crystal	symmetry	case	expt.	theory	remark	result
BiSbSe₂Te	R3̄m, no. 166	2D sheet, 1-layer	-	SevenNet-l3i5+D3(BJ) (machine-learned potential)	-	heat of formation -0.2 eV/atom
silver (Ag)	-	(111) slab, thickness t = 7.2 Å	Ag (Fm-3m): mean surface energy 1.14 J/m²	PBEsol	doubtful: it includes the strain energy of another functional's geometry	surface energy 1.0 J m⁻²
InSnO₃Br	Pmmm, no. 47	Bi incorporated on the Sn sublattice, on 1 of 4 sublattice sites	-	PBE	-	electronic density of states near the Fermi level (within about 0.4 eV) 0.265 states/eV per atom
FeCoAs2	Pmn21	(010) surface, 15.6 Å film	-	PBEsol	doubtful	surface energy 2.5 J m⁻²
Sr₂PdAu₃Ge₄	C222, no. 21	-	-	vdW-DF-cx	doubtful: it includes the strain energy of another functional's geometry	heat of formation -0.6 eV/atom
aluminum tantalate (AlTaO₄)	C2/c, no. 15	-	-	revTPSS	doubtful: it includes the strain energy of another functional's geometry	heat of formation -2.9 eV/atom
Ge₂BiSb₃Te₈	P1, no. 1	neutral Bi-on-Sb antisite defect (next to 3 Sb and 3 Te), 28-site supercell, all Δμ = 0 relative to the elemental phases	-	PBEsol	-	formation enthalpy -0.1 eV
indium monosulfide (InS)	Pnnm, no. 58	(010) slab, thickness t = 16.0 Å	-	PBE	-	surface energy 0.8 J m⁻²
(010) columbite-type tin dioxide surface	-	thickness t = 11.7 Å	-	PBE	-	average nearest-neighbor distance ⟨dNN⟩ 2.031 Å; z_max − z_min of the slab's atomic positions 10.51 Å; minimum distance between any two atoms 1.997 Å
HfZrNi₂Sn₂	R3m, no. 160	neutral Ni-on-Sn antisite defect (site 1 of 2), 24-site supercell, all Δμ = 0 relative to the elemental phases	-	PBE	doubtful: it includes the strain energy of another functional's geometry	formation enthalpy 2.6 eV
CdZnSb3I	Cc	(010) surface, 10.0 Å film	-	PBE	doubtful: it includes the strain energy of another functional's geometry	surface energy 0.5 J m⁻²
(110) ThPdSn surface	F4̄3m, no. 216	thickness t = 9.5 Å	-	PBEsol	-	ionization energy 3.5 eV